Relaxed structures from a DFT study of interstitial Ti in Zn2SnO4 (P4122)

They can include metastable forms and reference structures, such as a clean host or a free molecule. Learned potentials proposed many of the starting structures, and made any amorphous part.

A periodic cell (O64Sn16TiZn32, charge +4), relaxed in r2SCAN with forces of up to 0.19 eV/Å left:
113
Lattice="6.133 6.133 -8.6148 6.133 -6.133 -8.6148 -6.133 6.133 -8.6148" pbc="T T T"
Zn 4.782 6.13 -23.733
O 4.572 3.295 -21.661
O 4.564 6.045 -21.683
Zn 6.149 4.767 -21.578
O 7.683 3.225 -21.417
Zn 4.566 7.586 -20.623
O 2.935 4.582 -19.474
Sn 7.558 3.129 -19.371
O 6.165 4.596 -19.428
O 9.008 1.601 -19.253
O 2.977 1.601 -19.236
O 6.14 1.588 -19.177
O 3.074 7.821 -19.234
Zn 4.558 4.62 -18.29
O 1.614 0.096 -17.274
O 4.675 0.263 -17.261
O 7.599 2.905 -17.269
O 1.579 3.001 -17.289
O 1.54 6.193 -17.286
O 1.597 9.047 -17.279
O 10.683 0.088 -17.181
O 7.588 0.175 -17.187
Zn 0.004 1.401 -17.213
Sn 3.013 1.546 -17.154
Sn 9.245 1.494 -17.213
Ti 6.173 1.427 -17.123
O 4.643 2.932 -17.089
O 4.56 6.155 -17.088
Sn 3.045 7.515 -17.119
Zn 1.538 4.627 -16.11
O 6.1 1.601 -15.21
O 9.324 1.632 -15.161
Zn -1.383 6.154 -15.153
O -0.048 1.601 -15.133
O 3.249 1.588 -15.115
Sn -1.423 3.096 -15.066
O -0.087 7.695 -15.092
O 3.196 7.711 -15.067
Sn -1.433 9.227 -15.107
O -0.047 10.711 -15.058
O 9.313 -1.568 -15.018
O 3.206 -1.535 -14.961
O 6.026 -1.497 -14.999
Zn 4.666 0.009 -14.964
Sn 4.677 3.139 -15.004
O -0.084 4.624 -14.984
O 3.184 4.579 -14.953
Zn 4.775 6.175 -14.985
O 6.092 4.58 -14.946
Zn 1.539 1.584 -13.951
Zn 1.531 7.723 -13.974
Zn 7.736 1.581 -13.948
O 4.536 -2.886 -12.951
O -1.574 3.229 -12.992
O 4.559 3.229 -12.958
Zn 0.035 4.768 -12.958
Sn 3.05 -1.403 -12.88
Sn 9.166 -1.414 -12.95
Zn 6.114 -1.347 -12.884
O 4.551 -0.023 -12.927
Sn 3.072 4.734 -12.889
O 4.573 6.091 -12.903
O 7.719 -2.914 -12.816
O 1.544 -0.025 -12.824
O 7.695 -0.019 -12.842
O 1.58 3.245 -12.802
O 7.722 3.214 -12.795
Zn 6.134 4.775 -12.845
O 1.554 6.101 -12.825
O -1.562 6.071 -12.592
Zn -1.6 7.949 -11.897
Zn 4.59 1.578 -11.792
Sn 7.562 -3.023 -10.756
O 2.904 -1.556 -10.81
O 6.184 -1.543 -10.817
Zn 1.331 0.043 -10.753
O -3.059 4.496 -10.826
O 0.041 4.584 -10.763
O 2.919 4.616 -10.801
O 6.246 4.583 -10.764
Zn 1.484 6.175 -10.804
O 6.186 -4.518 -10.669
Zn 7.495 -0.002 -10.744
O 2.904 1.575 -10.672
O 6.228 1.573 -10.702
O -0.049 1.725 -10.697
Sn 1.497 3.089 -10.742
Sn 7.589 3.064 -10.719
Zn -1.545 5.821 -10.515
Zn -1.476 3.303 -10.248
Zn 4.576 -1.514 -9.698
Zn 4.606 4.581 -9.666
O 1.544 0.074 -8.672
O 1.568 2.942 -8.681
O 4.561 0.093 -8.581
Sn 3.054 1.446 -8.596
Zn 6.126 1.413 -8.611
O 4.538 -3.148 -8.515
Zn 0.004 1.341 -8.492
O 4.546 2.931 -8.543
O -1.563 2.811 -8.419
Zn 1.539 -1.493 -7.493
Zn 1.514 4.524 -7.476
Zn -4.547 4.579 -7.545
O 3.226 1.562 -6.515
O 3.228 -1.503 -6.358
O -0.046 1.596 -6.425
Sn -1.445 3.084 -6.391
Zn 1.583 1.568 -5.335
Sn 3.041 -1.428 -4.318
O 1.586 -0.04 -4.17
Zn -1.557 1.603 -3.207
Zn 1.321 0.054 -2.116

A periodic cell (O64Sn16TiZn32, charge +2), relaxed in r2SCAN with forces of up to 0.44 eV/Å left:
113
Lattice="6.133 6.133 -8.6148 6.133 -6.133 -8.6148 -6.133 6.133 -8.6148" pbc="T T T"
Zn 4.748 6.157 -23.696
O 6.091 4.61 -23.648
O 4.54 3.225 -21.623
Zn 6.178 4.794 -21.601
O 4.568 6.085 -21.579
O 7.753 3.212 -21.501
O 2.854 4.594 -19.532
O 6.299 4.599 -19.543
Sn 7.604 3.052 -19.448
O 2.895 1.615 -19.309
O 6.181 1.605 -19.328
O 9.06 1.569 -19.306
O 2.966 7.727 -19.256
Sn 1.5 9.189 -19.279
Zn 4.592 4.586 -18.81
O 7.691 2.914 -17.355
O 4.543 6.094 -17.358
O 1.581 0.102 -17.272
O 4.571 0.144 -17.27
O 1.548 2.964 -17.31
O 4.445 3.163 -17.333
O 1.575 6.199 -17.29
O 10.694 0.079 -17.166
Zn 6.175 1.394 -17.228
Sn 9.197 1.434 -17.236
Sn 3.052 1.503 -17.232
Zn 0.009 7.506 -17.196
Sn 3.082 7.55 -17.169
O 1.635 9.062 -17.241
Zn 1.363 4.605 -16.192
Ti 4.51 4.6 -16.124
O 6.161 4.857 -15.408
Zn 4.743 -0.221 -15.281
O 3.133 1.375 -15.167
O 9.332 1.585 -15.165
O 6.217 1.235 -15.136
O -0.089 1.597 -15.134
Sn -1.473 3.078 -15.066
Zn -1.396 6.165 -15.068
O -0.04 7.707 -15.128
O 3.257 7.692 -15.14
Sn -1.381 9.228 -15.08
O -0.13 4.592 -14.983
O 3.02 4.781 -15.033
Sn 4.773 2.485 -14.541
Zn 5.88 6.289 -14.183
Zn 1.497 1.548 -14.002
Zn 7.78 1.525 -13.963
Zn 1.597 7.698 -14.029
O 4.579 -2.941 -13
Sn 9.187 -1.404 -12.978
Zn 6.13 -1.334 -12.95
O 4.578 -0.007 -13
O -1.678 3.225 -13.006
O -1.666 6.095 -12.975
Sn 3.098 -1.419 -12.948
O 1.603 -0.048 -12.887
O 1.557 3.223 -12.874
Sn 2.99 4.737 -12.947
Zn -0.075 4.794 -12.9
O 1.521 6.109 -12.857
O 7.698 -2.878 -12.832
O 7.7 -0.044 -12.842
O 7.588 3.226 -12.801
O 4.61 5.978 -12.791
O 4.444 3.144 -12.621
Zn 5.95 4.449 -12.481
Zn -1.554 1.59 -11.848
Zn -1.565 7.702 -11.839
Zn 4.578 1.387 -11.605
O 2.959 -1.585 -10.88
O -3.237 4.599 -10.874
O 2.875 4.6 -10.856
Sn 7.524 -3.044 -10.773
O 6.172 -1.541 -10.833
Zn 1.434 0.043 -10.81
Zn 7.529 0.009 -10.761
Sn 1.422 3.088 -10.786
O 0.024 4.57 -10.848
Zn 1.344 6.136 -10.762
O 6.189 -4.568 -10.708
O 0.061 1.58 -10.732
O 2.895 1.578 -10.667
O 6.244 1.568 -10.647
O 6.244 4.555 -10.58
Zn 4.57 -1.545 -9.692
Zn -1.569 4.568 -9.717
Zn 4.486 4.586 -9.641
O 1.583 0.109 -8.728
O 1.589 2.959 -8.721
O 1.575 6.191 -8.699
Zn 6.121 -4.752 -8.604
O 4.554 0.076 -8.567
Zn 0.018 1.395 -8.638
Sn 3.068 1.477 -8.611
O 4.527 -3.183 -8.526
O -1.535 2.883 -8.533
O 4.564 2.938 -8.527
Zn 1.743 -1.542 -7.728
Zn 1.554 4.589 -7.563
Zn -4.554 4.615 -7.544
O 3.276 1.589 -6.551
O 0.14 1.696 -6.547
O 3.166 -1.57 -6.388
Sn -1.419 2.994 -6.444
O -2.89 4.519 -6.4
O -0.043 4.493 -6.414
O 3.214 4.558 -6.407
Zn 1.796 1.729 -5.342
Sn 2.967 -1.411 -4.338
O 1.419 -0.044 -4.332
Zn -1.577 1.61 -3.16
Zn 1.384 0.019 -2.101

A periodic cell (O64Sn16TiZn32, charge +3, atomic moments summing to 0.7 μB), relaxed in r2SCAN with forces of up to 0.40 eV/Å left:
113
Lattice="6.133 6.133 -8.6148 6.133 -6.133 -8.6148 -6.133 6.133 -8.6148" pbc="T T T"
O 6.115 4.623 -23.667
Zn 4.738 6.155 -23.732
O 4.545 3.26 -21.636
O 7.781 3.258 -21.556
Zn 6.174 4.824 -21.622
O 4.569 6.11 -21.603
O 6.298 4.615 -19.559
Sn 7.64 3.088 -19.503
O 2.868 4.616 -19.534
O 6.192 1.657 -19.403
O 2.886 1.646 -19.336
O 9.05 1.576 -19.341
Sn 1.531 9.211 -19.254
O 2.995 7.723 -19.212
Zn 4.6 4.561 -18.82
O 4.56 0.192 -17.432
O 7.687 2.96 -17.407
O 1.559 0.101 -17.302
O 7.638 0.097 -17.31
Sn 9.161 1.446 -17.267
Sn 3.01 1.511 -17.262
Zn 6.133 1.572 -17.329
O 1.541 2.987 -17.347
O 4.504 3.092 -17.268
O 10.662 0.091 -17.194
O 4.564 6.02 -17.249
O 1.609 6.185 -17.237
O 1.669 9.081 -17.211
Zn 0.025 7.488 -17.148
Sn 3.092 7.557 -17.133
Zn 1.376 4.571 -16.169
Ti 4.516 4.543 -16.12
Zn 5.043 -0.407 -15.715
O 6.154 1.348 -15.237
O 2.961 1.53 -15.213
O -0.138 1.602 -15.175
O 9.292 1.605 -15.198
O 6.053 4.509 -15.178
Sn -1.507 3.091 -15.093
O -0.037 7.711 -15.118
O 3.267 7.68 -15.103
Sn -1.368 9.243 -15.089
O 3.369 -1.51 -15.049
O 9.377 -1.546 -15.038
O 3.092 4.531 -15.003
O -0.138 4.589 -14.993
Zn -1.391 6.173 -15.049
Zn 5.907 6.212 -14.217
Sn 4.579 1.824 -14.121
Zn 1.359 1.604 -13.977
Zn 7.762 1.579 -13.992
Zn 1.585 7.706 -14.016
O 4.6 -2.866 -12.986
Sn 3.106 -1.362 -12.987
Sn 9.186 -1.376 -12.995
O -1.669 3.224 -13.021
O -1.656 6.091 -12.974
Zn 6.146 -1.31 -12.939
O 1.607 -0.007 -12.904
O 7.691 -0.007 -12.868
O 4.574 0.159 -12.898
Sn 3.006 4.737 -12.925
Zn -0.072 4.776 -12.914
O 1.528 6.098 -12.883
O 7.702 -2.85 -12.842
O 1.549 3.232 -12.842
O 7.619 3.21 -12.777
O 4.621 5.98 -12.808
O 4.451 3.174 -12.668
Zn 5.987 4.412 -12.536
Zn -1.557 1.595 -11.856
Zn -1.582 7.722 -11.876
Zn 4.601 1.466 -11.306
O 2.97 -1.529 -10.917
O -3.233 4.616 -10.872
Sn 7.511 -3.022 -10.794
O 6.174 -1.498 -10.849
Zn 1.42 0.042 -10.788
Sn 1.416 3.099 -10.767
O 0.029 4.583 -10.849
O 2.883 4.592 -10.841
Zn 1.319 6.163 -10.771
O 6.18 -4.549 -10.73
Zn 7.573 0.014 -10.744
O 0.05 1.581 -10.709
O 2.856 1.564 -10.613
O 6.313 1.568 -10.576
O 6.238 4.54 -10.614
Zn -1.581 4.531 -9.783
Zn 4.57 -1.542 -9.694
Zn 4.508 4.588 -9.641
O 1.529 0.085 -8.651
O 1.573 2.954 -8.701
Zn 6.096 -4.741 -8.635
O 4.504 -3.18 -8.551
O 4.543 0.086 -8.571
Zn 0.012 1.427 -8.632
Sn 3.031 1.458 -8.547
O -1.519 2.884 -8.497
O 4.546 2.926 -8.53
Zn 1.67 -1.577 -7.666
Zn 1.65 4.594 -7.603
Zn -4.515 4.646 -7.535
O 0.135 1.64 -6.532
O 3.28 1.6 -6.514
O 3.142 -1.555 -6.387
Sn -1.393 2.969 -6.397
O 0.061 4.432 -6.383
Zn 1.792 1.725 -5.312
Sn 2.982 -1.418 -4.332
O 1.426 -0.054 -4.347
Zn -1.577 1.609 -3.181
Zn 1.347 0.03 -2.143

A periodic cell (O160Sn40TiZn80, charge +4), relaxed in r2SCAN:
281
Lattice="6.133 12.266 -8.6148 6.133 12.266 8.6148 12.266 -6.133 -8.6148" pbc="T T T"
O 18.363 7.715 -15.154
Zn 17.031 6.138 -15.084
O 16.826 3.226 -13.012
O 16.836 6.088 -12.99
O 16.82 9.341 -13.006
Sn 15.335 4.716 -12.927
Zn 18.401 10.897 -12.922
O 13.822 6.094 -12.845
O 19.979 9.343 -12.84
O 13.849 9.357 -12.832
Zn 16.86 7.688 -11.857
O 15.193 4.571 -10.857
Zn 13.645 0.036 -10.772
Sn 13.704 3.085 -10.767
O 12.324 4.595 -10.835
Zn 13.64 6.136 -10.767
Sn 13.775 9.198 -10.772
Sn 19.831 9.2 -10.765
O 12.317 10.696 -10.793
O 15.188 10.732 -10.841
O 18.461 10.703 -10.829
Zn 19.78 12.273 -10.769
O 12.324 1.593 -10.715
O 15.195 1.589 -10.683
O 15.19 7.697 -10.682
O 18.454 7.703 -10.71
O 12.227 7.844 -10.723
O 18.452 13.839 -10.7
O 21.336 13.84 -10.689
Zn 10.8 9.405 -10.285
Zn 10.708 4.551 -9.701
Zn 16.836 4.58 -9.699
Zn 16.88 10.688 -9.683
O 13.837 0.085 -8.679
O 13.847 2.948 -8.698
O 13.83 6.192 -8.684
O 7.744 9.037 -8.693
O 13.847 9.062 -8.707
O 7.746 12.34 -8.69
O 19.969 12.32 -8.676
O 10.808 12.512 -8.677
O 19.979 15.187 -8.7
Zn 12.246 -4.741 -8.623
O 10.708 0.06 -8.563
Zn 12.265 1.397 -8.618
Sn 15.336 1.459 -8.611
Zn 18.402 7.504 -8.611
Sn 15.345 7.553 -8.599
O 16.813 12.312 -8.569
O 13.723 12.408 -8.602
Zn 18.424 13.631 -8.615
Sn 15.39 13.719 -8.625
Sn 21.471 13.698 -8.619
O 10.686 2.925 -8.532
O 10.698 6.136 -8.527
O 16.838 6.186 -8.549
Zn 12.281 7.429 -8.513
Sn 9.177 7.479 -8.534
O 10.705 8.918 -8.452
O 16.816 9.057 -8.53
Ti 12.318 13.672 -8.535
O 16.797 15.221 -8.548
Zn 19.978 16.839 -7.556
Zn 13.798 -1.486 -7.523
Zn 7.694 4.546 -7.539
Zn 13.837 4.566 -7.518
Zn 13.808 10.624 -7.476
Zn 7.691 10.699 -7.55
Zn 19.951 10.706 -7.549
O 12.239 13.846 -6.629
O 15.451 13.85 -6.579
O 21.608 13.851 -6.551
O 9.352 -4.551 -6.548
Sn 10.838 -3.059 -6.47
Zn 10.9 0.014 -6.47
O 9.343 1.577 -6.546
O 12.212 1.574 -6.514
O 15.483 1.587 -6.538
Sn 10.838 3.073 -6.464
O 6.08 7.708 -6.523
O 9.33 7.696 -6.489
O 12.217 7.704 -6.459
O 15.469 7.717 -6.536
O 18.346 7.7 -6.508
Sn 4.702 9.209 -6.466
Sn 16.971 9.198 -6.458
Zn 17.029 12.261 -6.456
O 9.392 13.83 -6.537
O 18.332 13.826 -6.538
Sn 16.977 15.334 -6.473
Zn 17.039 18.381 -6.505
O 9.336 -1.574 -6.386
O 12.202 -1.555 -6.394
O 9.331 4.551 -6.369
O 12.217 4.568 -6.393
O 15.489 4.569 -6.367
Zn 10.902 6.123 -6.415
Zn 17.033 6.135 -6.446
Sn 10.826 9.19 -6.421
O 6.083 10.708 -6.423
O 9.35 10.709 -6.387
O 12.162 10.741 -6.429
O 15.46 10.693 -6.389
O 18.337 10.701 -6.408
Zn 10.812 12.25 -6.378
Sn 10.808 15.387 -6.423
O 12.212 16.831 -6.393
O 15.456 16.796 -6.401
O 18.351 16.822 -6.432
O 21.609 16.835 -6.382
Zn 7.701 1.567 -5.421
Zn 13.83 1.571 -5.387
Zn 7.666 7.699 -5.36
Zn 7.662 13.832 -5.355
Zn 19.96 13.846 -5.403
Zn 19.977 19.946 -5.398
Zn 13.842 7.685 -5.341
Zn 13.891 13.817 -5.342
Zn 6.186 -1.391 -4.389
O 10.697 -0.048 -4.355
O 10.679 3.203 -4.387
O 16.849 3.214 -4.381
O 4.584 3.299 -4.427
O 4.563 6.109 -4.372
O 10.685 9.355 -4.368
O 16.825 9.352 -4.393
O 16.813 12.219 -4.379
O 16.808 15.446 -4.412
O 10.687 15.462 -4.387
O 10.704 18.338 -4.359
O 16.846 18.259 -4.443
Sn 9.222 -1.431 -4.334
O 7.701 -0.052 -4.255
O 13.828 -0.048 -4.253
Sn 9.205 4.701 -4.307
Zn 12.283 4.749 -4.298
Sn 15.347 4.7 -4.296
Zn 6.135 4.816 -4.334
O 10.706 6.066 -4.336
O 16.854 6.076 -4.342
Sn 9.184 10.832 -4.293
Sn 15.326 10.834 -4.308
Zn 6.127 10.893 -4.311
Zn 12.253 10.888 -4.281
Zn 18.384 10.908 -4.311
O 7.696 12.214 -4.258
O 10.69 12.221 -4.349
O 13.814 12.205 -4.274
O 19.942 12.232 -4.258
Sn 15.319 16.925 -4.328
Sn 9.189 16.98 -4.29
Zn 12.263 17.038 -4.283
Zn 18.427 16.972 -4.335
O 7.701 3.187 -4.222
O 13.856 3.207 -4.219
O 7.704 6.072 -4.235
O 13.848 6.07 -4.237
O 7.702 9.346 -4.22
O 13.834 9.355 -4.226
O 13.821 15.458 -4.238
O 19.974 15.486 -4.23
O 13.859 18.343 -4.24
Zn 16.848 19.831 -3.429
Zn 4.53 1.795 -3.313
Zn 10.743 1.57 -3.25
Zn 4.572 7.723 -3.233
Zn 10.71 7.688 -3.214
Zn 16.836 7.707 -3.239
Zn 10.7 13.827 -3.193
Zn 16.847 13.817 -3.225
Zn 10.713 19.965 -3.234
O 2.954 4.55 -2.252
O 15.186 16.826 -2.255
Zn 7.633 0.015 -2.232
Sn 7.574 3.099 -2.183
Sn 13.713 3.066 -2.152
O 9.063 4.539 -2.223
O 6.185 4.554 -2.209
O 12.342 4.569 -2.208
O 15.212 4.552 -2.229
Zn 13.66 6.138 -2.153
Zn 7.514 6.153 -2.156
Sn 13.702 9.205 -2.152
Sn 19.829 9.244 -2.168
O 6.188 10.707 -2.208
O 9.05 10.695 -2.232
O 12.328 10.705 -2.206
O 15.188 10.702 -2.241
O 18.461 10.731 -2.221
Sn 13.698 15.323 -2.153
O 9.058 16.821 -2.234
O 12.317 16.816 -2.216
Zn 13.629 18.366 -2.155
O 15.352 22.88 -2.238
O 9.018 1.567 -2.053
O 6.188 7.7 -2.095
O 9.054 7.714 -2.068
O 12.331 7.702 -2.097
O 15.203 7.725 -2.072
O 18.471 7.74 -2.096
Sn 7.557 9.207 -2.149
Zn 7.503 12.267 -2.149
Zn 13.647 12.263 -2.149
O 9.049 13.843 -2.071
O 12.33 13.825 -2.106
O 15.192 13.844 -2.077
O 12.36 19.947 -2.111
Sn 13.714 21.446 -2.134
O 2.985 1.576 -2.034
O 6.147 1.555 -1.982
O 15.345 20.082 -2.031
Zn 4.606 -0.332 -1.929
Zn 4.578 4.636 -1.081
Zn 10.739 4.607 -1.092
Zn 16.843 4.573 -1.071
Zn 10.702 10.709 -1.099
Zn 16.836 10.719 -1.088
Zn 10.7 16.848 -1.084
O 7.599 2.867 -0.08
O 1.594 2.993 -0.09
O 7.7 6.193 -0.06
O 13.841 6.198 -0.057
O 7.71 9.064 -0.076
O 13.844 9.062 -0.081
O 7.706 15.19 -0.078
O 13.838 15.181 -0.083
O 13.81 18.425 -0.082
Sn 3.009 1.523 0.046
O 16.848 6.201 0.041
Zn 6.128 7.527 0.002
Zn 12.278 7.509 -0.011
Sn 9.199 7.579 -0.004
Sn 15.339 7.572 -0.005
O 7.701 12.325 -0.047
O 10.699 12.337 0.012
O 13.827 12.332 -0.048
Zn 12.27 13.649 -0.016
Sn 9.19 13.705 -0.004
Sn 15.339 13.693 -0.005
O 10.704 18.458 0.047
Zn 12.254 19.779 -0.002
O 4.652 2.911 0.101
O 4.565 6.2 0.077
O 10.699 6.205 0.053
O 4.569 9.071 0.089
O 10.689 9.072 0.077
O 16.833 9.069 0.076
O 10.687 15.189 0.069
O 10.703 21.323 0.075
Zn 7.687 4.626 1.097
Zn 7.679 10.709 1.061
Zn 13.841 10.709 1.051
Zn 10.896 12.257 2.042
O 6.084 7.704 2.106
O 9.344 7.731 2.074
O 12.215 7.704 2.107
Sn 10.847 9.198 2.127
O 9.372 13.816 2.09
O 12.178 13.815 2.132
Sn 10.836 15.352 2.119
Zn 10.895 18.415 2.139
O 3.188 4.559 2.241
Zn 4.754 6.163 2.172
Sn 4.711 9.212 2.158
O 6.101 10.702 2.234
O 9.384 10.745 2.238
O 12.201 10.725 2.205
O 9.334 16.824 2.223
O 12.212 16.841 2.195
Zn 7.694 7.681 3.223
Zn 7.695 13.828 3.22
O 10.706 9.349 4.218
Sn 9.18 10.825 4.267
Zn 6.132 10.884 4.32
Sn 9.184 17.023 4.281
O 7.741 9.331 4.416
O 7.726 12.216 4.408
O 7.751 15.469 4.39
O 10.717 12.184 4.609
O 6.246 10.7 6.434
Zn 7.444 12.306 6.462

A periodic cell (O64Sn16TiZn32, charge +4), relaxed in HSE06 with forces of up to 0.14 eV/Å left:
113
Lattice="6.133 6.133 -8.6148 6.133 -6.133 -8.6148 -6.133 6.133 -8.6148" pbc="T T T"
Zn 4.775 6.133 -23.726
O 4.564 3.29 -21.668
O 4.555 6.04 -21.671
Zn 6.147 4.761 -21.579
O 7.684 3.22 -21.408
Zn 4.567 7.588 -20.62
O 2.94 4.574 -19.486
Sn 7.562 3.129 -19.369
O 6.183 4.59 -19.424
O 2.987 1.603 -19.23
O 6.147 1.597 -19.168
O 9.009 1.61 -19.238
O 3.078 7.838 -19.221
Zn 4.567 4.631 -18.295
O 1.625 0.111 -17.269
O 4.688 0.291 -17.268
O 7.592 2.905 -17.275
O 1.594 3 -17.302
O 1.549 6.203 -17.285
O 1.602 9.049 -17.285
O 10.668 0.103 -17.178
O 7.576 0.201 -17.18
Zn 0.004 1.407 -17.207
Sn 9.236 1.503 -17.207
Sn 3.022 1.552 -17.162
Ti 6.173 1.435 -17.126
O 4.648 2.935 -17.088
O 4.551 6.166 -17.092
Sn 3.045 7.519 -17.12
Zn 1.537 4.627 -16.115
O 6.094 1.608 -15.227
O 9.321 1.645 -15.167
Zn -1.39 6.151 -15.167
O -0.061 1.613 -15.126
O 3.254 1.593 -15.133
Sn -1.431 3.1 -15.061
O -0.105 7.703 -15.094
O 3.192 7.717 -15.081
Sn -1.443 9.227 -15.109
O -0.065 10.706 -15.062
O 9.307 -1.576 -15.007
O 6.01 -1.516 -14.998
Zn 4.665 0.004 -14.964
Sn 4.672 3.139 -15.012
O -0.094 4.617 -14.989
Zn 4.765 6.172 -14.987
O 3.207 -1.543 -14.949
O 3.183 4.567 -14.943
O 6.077 4.573 -14.95
Zn 1.542 1.579 -13.955
Zn 1.526 7.718 -13.981
Zn 7.735 1.584 -13.943
O 4.528 -2.894 -12.957
Sn 9.165 -1.419 -12.952
O -1.576 3.23 -12.999
O 4.554 3.221 -12.971
Zn 0.039 4.765 -12.961
Sn 3.048 -1.413 -12.879
Zn 6.113 -1.356 -12.885
O 4.542 -0.037 -12.927
O 7.701 -0.031 -12.85
Sn 3.071 4.723 -12.889
O 4.566 6.076 -12.902
O 7.729 -2.921 -12.811
O 1.551 -0.037 -12.825
O 1.583 3.242 -12.793
O 7.736 3.217 -12.78
Zn 6.134 4.767 -12.849
O 1.565 6.091 -12.828
O -1.562 6.065 -12.589
Zn -1.595 7.945 -11.903
Zn 4.587 1.57 -11.79
Sn 7.576 -3.025 -10.76
O 2.905 -1.567 -10.821
O 6.202 -1.554 -10.817
O -3.048 4.492 -10.829
O 0.044 4.578 -10.761
O 2.912 4.614 -10.812
O 6.258 4.576 -10.761
Zn 1.489 6.18 -10.808
O 6.206 -4.513 -10.667
Zn 1.341 0.043 -10.747
Zn 7.5 -0.005 -10.747
O 2.898 1.588 -10.66
O 6.243 1.581 -10.707
O -0.042 1.735 -10.696
Sn 1.497 3.093 -10.74
Sn 7.597 3.067 -10.716
Zn -1.537 5.823 -10.519
Zn -1.468 3.3 -10.235
Zn 4.583 -1.515 -9.704
Zn 4.603 4.588 -9.667
O 1.552 0.084 -8.662
O 1.569 2.945 -8.687
O 4.551 0.102 -8.592
Zn 6.124 1.416 -8.615
Sn 3.052 1.456 -8.599
O 4.527 -3.147 -8.503
Zn 0.004 1.342 -8.484
O 4.54 2.936 -8.538
O -1.569 2.805 -8.41
Zn 1.537 -1.489 -7.483
Zn 1.502 4.523 -7.472
Zn -4.55 4.584 -7.54
O 3.223 1.57 -6.532
O -0.066 1.597 -6.42
Sn -1.455 3.078 -6.389
O 3.229 -1.507 -6.34
Zn 1.574 1.561 -5.343
Sn 3.051 -1.429 -4.308
O 1.594 -0.054 -4.173
Zn -1.546 1.594 -3.204
Zn 1.326 0.052 -2.116

A periodic cell (O64Sn16TiZn32, charge +3, net moment 1 μB), relaxed in HSE06 with forces of up to 0.17 eV/Å left:
113
Lattice="6.133 6.133 -8.6148 6.133 -6.133 -8.6148 -6.133 6.133 -8.6148" pbc="T T T"
Zn 4.782 6.135 -23.723
O 4.561 3.285 -21.664
O 4.561 6.033 -21.663
Zn 6.151 4.752 -21.568
O 7.692 3.23 -21.418
Zn 4.571 7.584 -20.619
O 2.934 4.578 -19.491
Sn 7.587 3.127 -19.373
O 6.189 4.585 -19.416
O 9.032 1.62 -19.254
O 2.96 1.614 -19.247
O 6.15 1.608 -19.22
O 3.077 7.836 -19.221
Zn 4.562 4.622 -18.291
O 1.582 0.109 -17.273
O 4.584 0.25 -17.255
O 1.57 2.994 -17.304
O 7.687 2.953 -17.285
O 1.546 6.196 -17.282
O 1.598 9.044 -17.287
O 10.693 0.101 -17.171
O 7.66 0.161 -17.219
Zn -0.007 1.425 -17.211
Sn 3.003 1.533 -17.158
Sn 9.23 1.48 -17.2
Ti 6.144 1.523 -17.149
O 4.572 2.97 -17.082
O 4.55 6.169 -17.097
Sn 3.039 7.512 -17.121
Zn 1.541 4.611 -16.11
O 6.077 1.616 -15.162
Zn -1.388 6.146 -15.163
O -0.06 1.613 -15.109
O 3.225 1.604 -15.12
O 9.333 1.64 -15.146
Sn -1.432 3.093 -15.055
O -0.102 7.698 -15.087
O 3.19 7.718 -15.082
Sn -1.442 9.224 -15.105
O -0.06 10.699 -15.054
O 9.316 -1.58 -15.008
O 3.208 -1.549 -14.959
O 6.029 -1.53 -15.007
Zn 4.697 0.005 -15.035
Sn 4.665 3.124 -15.001
O -0.092 4.615 -14.977
O 6.073 4.572 -14.957
Zn 4.761 6.159 -14.991
O 3.18 4.575 -14.931
Zn 1.548 1.583 -13.955
Zn 7.708 1.586 -13.961
Zn 1.529 7.712 -13.963
O 4.53 -2.889 -12.966
Sn 9.164 -1.418 -12.958
O 4.547 -0.032 -12.955
O -1.575 3.228 -12.987
O 4.55 3.23 -12.957
Sn 3.053 -1.401 -12.893
Zn 6.115 -1.347 -12.904
Sn 3.07 4.729 -12.88
Zn 0.04 4.771 -12.943
Zn 6.134 4.764 -12.859
O 4.567 6.079 -12.903
O 7.725 -2.917 -12.817
O 1.549 -0.035 -12.825
O 7.706 -0.028 -12.849
O 1.582 3.244 -12.787
O 7.737 3.219 -12.78
O 1.565 6.094 -12.798
O -1.565 6.059 -12.57
Zn -1.59 7.944 -11.886
Zn 4.589 1.565 -11.807
Sn 7.571 -3.027 -10.763
O 2.92 -1.551 -10.836
O 6.198 -1.553 -10.824
Zn 7.499 -0.009 -10.751
O -3.058 4.486 -10.824
O 0.035 4.558 -10.76
O 2.923 4.596 -10.808
O 6.255 4.573 -10.766
O 6.197 -4.509 -10.683
Zn 1.347 0.033 -10.746
O 2.905 1.583 -10.66
O 6.242 1.577 -10.708
O -0.037 1.721 -10.695
Sn 1.498 3.087 -10.739
Sn 7.594 3.066 -10.72
Zn 1.493 6.174 -10.742
Zn -1.524 5.824 -10.48
Zn -1.474 3.303 -10.234
Zn 4.582 -1.532 -9.7
Zn 4.607 4.595 -9.66
O 1.557 0.085 -8.657
O 1.574 2.938 -8.688
O 4.553 0.096 -8.589
Zn 6.124 1.411 -8.613
Sn 3.056 1.454 -8.597
O 4.543 -3.159 -8.496
Zn 0.007 1.338 -8.485
O 4.548 2.931 -8.535
O -1.572 2.796 -8.414
Zn 1.544 -1.506 -7.49
Zn -4.552 4.591 -7.545
Zn 1.516 4.586 -7.521
O 3.225 1.567 -6.528
O -0.07 1.587 -6.423
Sn -1.447 3.08 -6.393
O 3.237 -1.504 -6.329
Zn 1.569 1.564 -5.345
Sn 3.053 -1.427 -4.297
O 1.592 -0.055 -4.179
Zn -1.557 1.6 -3.207
Zn 1.318 0.057 -2.117
